DFT results

crystal & case & method & remark & per-cell infrared absorption intensity summed over x and y in the surface plane [km/mol] \\
\hline
SiO$_2$(101) (α-cristobalite, 4.9 single silanols/nm²) & band of the O-H stretch of weakly hydrogen-bonded OH bonded to Si (the higher in wavenumber of 2 such; one mode per cell) at the reacting site after the step O-MoOCl3* + NH3 → O-MoOCl2(NH2)* + HCl (earlier: MoOCl4 binds at O-H and loses Cl as HCl), lateral cell size 1.6 nm² & GGA-PBEsol & not checked against measurements; the product may have lower forms; rough, from few k-points & 370 \\